{"formula": "Pd2Si (palladium silicide)", "sg": "P-62m", "case": "isolated 0.32 nm thick (11-20) slab, 5 atomic layers thick, different top and bottom surfaces, top Pd-terminated and truncated 0.44 Å above the next Pd layer down, conduction along [1-100] at 300 K", "xc": "PBEsol on rescaled r2SCAN geometries", "remark": "not checked against measurements", "conductance per unit width in the ballistic limit (Fermi energy shifted by -0.2 eV) [G₀/nm]": 1.61, "conductance per unit width in the ballistic limit (Fermi energy shifted by -0.1 eV) [G₀/nm]": 1.55, "conductance per unit width in the ballistic limit (Fermi energy shifted by +0.1 eV) [G₀/nm]": 2.25, "conductance per unit width in the ballistic limit (Fermi energy shifted by +0.2 eV) [G₀/nm]": 2.65}
{"formula": "a free-standing (0001) film of 6 cation layers cut from wurtzite (P63mc) ZnO", "case": "2×2 cell, with 2 × (NH2⁻ added on the positive face and H⁺ added on the negative face) per 36 Å² cell", "xc": "LDA on r2SCAN+rVV10 geometries", "remark": "not checked against measurements", "surface energy γ (mean of both faces, relative to the crystal and free NH3 at 0 K) [J m-2]": 0.59, "total energy referenced to the bulk P63mc wurtzite crystal and isolated NH3 molecules (T = 0 K) [meV per cation]": 111.9}
{"formula": "gas-phase reaction Ge(Me-amd)2 + H2O → Ge(OH)(Me-amd) + HMe-amd", "case": "Me-amd: N,N'-dimethylacetamidinato", "xc": "r2SCAN-D4//PBE0-D3(BJ)", "remark": "not checked against measurements", "reaction enthalpy at 298 K [kJ/mol]": -14.8}
{"formula": "α-Al2O3", "sg": "R-3c", "case": "(N_O + Cu_i) complex, lowest-energy configuration for each charge state", "xc": "DFT-HSE06", "remark": "the supercell may bias an open shell's anisotropy; not checked against measurements", "defect level E(+1/0) − Ev, hydrostatic strain with ΔV/V₀ = -1.5% [eV]": 3.861, "defect level E(+1/0) − Ev, hydrostatic strain with ΔV/V₀ = +1.5% [eV]": 3.836, "ε(+1/0) − E_VBM at -2% biaxial (001) strain [eV]": 3.900, "ε(+1/0) − E_VBM at +2% biaxial (001) strain [eV]": 3.560, "ε(+1/0) − E_VBM for the lowest-energy orientation under [100] uniaxial stress at -1% strain [eV]": 3.876, "ε(+1/0) − E_VBM for the lowest-energy orientation under [100] uniaxial stress at +1% strain [eV]": 3.807}
{"formula": "an isolated pair of neutral Na and Y atoms", "case": "lowest electronic state found, spin-unrestricted", "xc": "scalar-relativistic r2SCAN", "⟨S²⟩ value at R = 3 Å": 1.19}
{"formula": "interstitial B at the Σ9(221)[1-10] STGB in CsCl-type RuAl", "case": "1.25 at/nm² of solute", "xc": "LAK + Landauer transport", "remark": "the same calculation in r2SCAN missed its lab check on pure metals' clean boundaries; may not be converged", "change in specific resistance relative to the clean grain boundary [fΩ m²]": 0.168, "resistance-area product [fΩ m²]": 1.07, "average reflection probability R [%]": 59.5, "area-normalized Landauer conductance [×10¹⁵ S/m²]": 0.5571}
{"formula": "aluminum interstitial migrating along the Σ5 (210)[001] symmetric tilt boundary in a bicrystal of CsCl-type NiAl", "xc": "DFT-PBEsol", "remark": "not checked against measurements", "diffusion barrier along [001] [eV]": 0.96}
{"formula": "zinc-blende GaAs", "sg": "F-43m", "case": "Ni on Ga's site, net spin 3 μB at charge 0 and 2 μB at charge -1", "xc": "DFT-r2SCAN", "remark": "such values missed their lab check", "ΔE_rel at q = 0, initial geometry q = -1 [eV]": 0.12, "dimensionless Huang–Rhys coupling constant S for the defect relaxing in charge state 0 from its charge -1 geometry": 8.4, "effective phonon energy ħΩ in charge state 0, along the 0/-1 configuration coordinate [meV]": 13, "ΔE_rel at q = -1, initial geometry q = 0 [eV]": 0.12, "dimensionless Huang–Rhys coupling constant S for the defect relaxing in charge state -1 from its charge 0 geometry": 8.6, "effective phonon energy ħΩ in charge state -1, along the 0/-1 configuration coordinate [meV]": 13}
{"formula": "La in place of Al in the a-Al2O3 stack between TiN(001) electrodes", "case": "3.0 Å from the electrode's outer plane at interface 1, at a site bonded to 4 O, 8.6×10¹³ per cm²", "xc": "LAK", "remark": "one site in one model; includes a wider rearrangement of the stack; only its sign was checked against measurements", "shift of the metal/oxide barrier for electrons (positive toward higher effective work function) [eV]": 0.12}
{"formula": "intermetallic Al3Ni", "sg": "Pnma", "case": "Ni_i, interstitial void site, not a split interstitial, lowest-energy configuration found", "xc": "PBEsol + dilute-defect thermodynamics with r2SCAN vibrations", "remark": "not checked against measurements", "log10 ceq (per lattice site) at 400 °C, stoichiometric composition": -8.4, "log10 ceq (per lattice site) at 400 °C, Al-rich by 0.2 at.%": -13.0, "log10 ceq (per lattice site) at 400 °C, Ni-rich by 0.2 at.%": -4.9}
{"formula": "gaseous FeCpEt(CO)", "case": "name: carbonyl(cyclopentadienyl)(ethyl)iron", "xc": "r2SCAN-D4//ωB97X-D3(BJ)", "remark": "not checked against measurements; a ground state's spin is unsure", "vertical IP [eV]": 6.90, "IE_ad [eV]": 6.80}
{"formula": "Pt3Ge2 (platinum germanide)", "sg": "Cmcm", "case": "r²SCAN geometry, a < c < b setting", "xc": "DFT-r2SCAN", "average Fermi velocity [×10⁵ m/s]": 7.44}